[r2SCAN meta-GGA] orthorhombic Rh3Sb (Pmmn, no. 59): rms Fermi velocity = 2.79 10⁵ m/s, ωp,a = 3.99 eV, plasma frequency ωp along b = 3.77 eV, ωp (E ∥ c) = 3.55 eV
[r2SCAN+rVV10] monoclinic BaAsF (P21/m, no. 11): shear modulus = 20 GPa, E-modulus = 51 GPa
[r2SCAN meta-GGA] inverse spinel Zn2SnO4 (Imma), (101) surface: surface energy = 1.2 J/m2
[r2SCAN meta-GGA] Mg3Al2N4 (C2/c): shear modulus = 89 GPa, E-modulus = 221 GPa
[r2SCAN meta-GGA] orthorhombic CaNiSi2 (Cmcm, no. 63): unscreened plasma frequency ωp from the r²SCAN functional = 5.04 eV, r2SCAN resistivity of a square wire of width 8 nm at room temperature = 25.3 micro-ohm cm, r2SCAN electron-phonon resistivity at 77 K in the Ziman approximation = 2.51 micro-ohm cm, Drude relaxation time at room temperature (r2SCAN) = 10.2 fs, phonon-limited temperature coefficient of resistivity α (r2SCAN, 300 K) = 0.380 % per K, resistivity anisotropy ρ_max/ρ_min (r2SCAN) = 2.24
[r2SCAN+rVV10] monoclinic CsAsOF4 (P21/c, no. 14), (110) surface: surface energy = 0.3 J/m2
[Meep, on r2SCAN] ScTi3N4 (Cmmm): 193 nm extinction ratio as a wire-grid polarizer = 29.1 dB, transmission of the wire grid at 193 nm = 27 %
[HSE06 hybrid DFT] trigonal ordered Ga0.5Al0.5N (P3m1, no. 156): calculated smallest direct gap = 4.24 eV, calculated Eg (with SOC) = 4.23 eV, mass density = 4.76 g/cm^3, E_compound − E_competing phases = 8 meV atom⁻¹